Simulation summary

r2SCAN meta-GGA predicts that a neutral Ba self-interstitial in BaTi<sub>4</sub>S<sub>8</sub> (R-3m) (26-atom cell) has a maximum host-atom displacement Δr<sub>max</sub> of 2.071 angstrom. r2SCAN meta-GGA gives Zr substituting for Hf in Hf4GeSi (P4/mcc) (1 in 16) a lattice constant a of 6.584 angstrom, a cell parameter along the c axis of 5.236 angstrom, a mean distance between the dopant and its 15 nearest neighbours of 3.192 angstrom and a relative variation of the volume per atom of 0.290 %.